Formula & Symmetry & Case & Theory & Remark & Surface energy γ [J/m²] & experiment \\
\hline
TiV3 & Cmcm & (001) surface, 4.2 Å film & HSE06 hybrid DFT & doubtful: it includes the strain energy of another functional's geometry & 2.11 & - \\
(11$\bar{2}$0) La$_{2}$ZnVO$_{6}$ surface & R$\bar{3}$, no. 148 & film thickness 11.1 Å & r2SCAN meta-GGA & - & 1.06 & - \\
(001) In$_{2}$S$_{2}$Se surface & C2/c, no. 15 & film thickness 11.9 Å & TM & doubtful: it includes the strain energy of another functional's geometry & 0.17 & - \\
(001) TaRhSi surface & Pnma, no. 62 & film thickness 10.9 Å & PET-OMat-S (machine-learned potential) & - & 2.65 & - \\
(111) L12 VCo$_{3}$ surface & - & film thickness 8.0 Å & r2SCAN meta-GGA & doubtful & 2.18 & - \\
(11$\bar{2}$0) Mg$_{2}$Cd$_{3}$S$_{4}$Se surface & R3m, no. 160 & film thickness 8.2 Å & DFT (PBEsol) & - & 0.47 & - \\
(11$\bar{2}$0) YPt$_{2}$Al surface & R$\bar{3}$m, no. 166 & film thickness 8.7 Å & HSE06 hybrid DFT & doubtful: it includes the strain energy of another functional's geometry & 1.51 & - \\
(100) Y$_{2}$CuSe surface & Cmcm, no. 63 & film thickness 15.4 Å & DFT (PBEsol) & - & 1.30 & - \\
(001) Y$_{4}$ScAs$_{5}$ surface & I4/m, no. 87 & film thickness 8.5 Å & PET-OMat-S (machine-learned potential) & - & 0.63 & - \\
(001) α-cristobalite SiO$_{2}$ surface & P4$_{1}$2$_{1}$2, no. 92 & film thickness 12.3 Å & PBEsol+D3(BJ) & doubtful: it includes the strain energy of another functional's geometry & 2.15 & SiO2 (amorphous): mean surface energy 0.259 J/m² (296 K, surface in air, HF solution calorimetry) \\
(010) Y$_{3}$Cu$_{4}$Zn$_{2}$ surface & C2/m, no. 12 & film thickness 8.5 Å & DFT-LDA & doubtful: it includes the strain energy of another functional's geometry & 1.47 & - \\
(11$\bar{2}$0) NiAs-type TiS surface & - & film thickness 14.4 Å & r2SCAN meta-GGA & - & 1.26 & - \\
(100) WRhPtNi surface & I$\bar{4}$m2, no. 119 & film thickness 5.7 Å & r2SCAN meta-GGA & - & 2.98 & - \\
(001) Ba$_{2}$GeO$_{4}$ surface & I4/mmm, no. 139 & film thickness 12.9 Å & r2SCAN meta-GGA & - & 0.38 & - \\
(100) GaB$_{4}$As$_{5}$ surface & Imm2, no. 44 & film thickness 5.2 Å & PET-OMat-S (machine-learned potential) & - & 1.03 & - \\
BaSrBiF2 & I4mm & (100) surface, 6.2 Å film & HSE06 hybrid DFT & doubtful: it includes the strain energy of another functional's geometry & 0.51 & - \\
(100) Cu$_{2}$InAlTe$_{4}$ surface & I$\bar{4}$2m, no. 121 & film thickness 15.2 Å & HSE06 hybrid DFT & - & 0.52 & - \\
Mn4CuO8 & C2/m & (100) surface, 7.6 Å film & DFT (PBEsol) & - & 1.23 & - \\
(110) HfZrSi$_{2}$ surface & P4/mmm, no. 123 & film thickness 5.3 Å & DFT (PBEsol) & - & 1.25 & - \\
(100) Sc$_{2}$Ru$_{3}$Al surface & Cmmm, no. 65 & film thickness 8.7 Å & r2SCAN+SOC & doubtful: it includes the strain energy of another functional's geometry & 2.14 & - \\
(010) YPdGa$_{2}$ surface & Cmcm, no. 63 & film thickness 15.0 Å & r2SCAN+D3(BJ) & - & 1.50 & - \\
(100) Fe$_{3}$Al$_{4}$ surface & I4/mmm, no. 139 & film thickness 7.4 Å & r2SCAN meta-GGA & doubtful: it includes the strain energy of another functional's geometry & 2.15 & - \\
(100) Cd$_{2}$Zn$_{3}$Se$_{5}$ surface & I$\bar{4}$m2, no. 119 & film thickness 8.2 Å & DFT (PBEsol) & - & 0.36 & - \\
Na3Sr3Sb2Bi & P-62m & (10-10) surface, 21.3 Å film & DFT (PBEsol) & - & 0.65 & - \\
(010) SrYCuSe$_{3}$ surface & P2$_{1}$/m, no. 11 & film thickness 8.1 Å & WC & doubtful: it includes the strain energy of another functional's geometry & 0.72 & - \\
(100) Ni$_{3}$GeSe$_{4}$ surface & I$\bar{4}$2m, no. 121 & film thickness 13.4 Å & vdW-DF-cx & doubtful: it includes the strain energy of another functional's geometry & 0.68 & - \\
(0001) Fe$_{2}$Ir$_{3}$ surface & R$\bar{3}$m, no. 166 & film thickness 10.6 Å & DFT (PBEsol) & - & 2.05 & - \\
(11$\bar{2}$0) CsYCdBr$_{6}$ surface & P312, no. 149 & film thickness 10.7 Å & HSE06 hybrid DFT & - & 0.15 & - \\
(110) CdSn$_{4}$Te$_{5}$ surface & I4, no. 79 & film thickness 13.9 Å & r2SCAN meta-GGA & - & 0.23 & - \\
(110) Nb$_{3}$Cr surface & Fm$\bar{3}$m, no. 225 & film thickness 11.2 Å & MACE-MPA-0 (machine-learned potential) & - & 2.14 & - \\
In3Al2N2P3 & Imm2 & (100) surface, 3.8 Å film & r2SCAN meta-GGA & - & 0.70 & - \\
BaCaCdAs2 & Cmc21 & (100) surface, 4.4 Å film & DFT (PBEsol) & - & 0.79 & - \\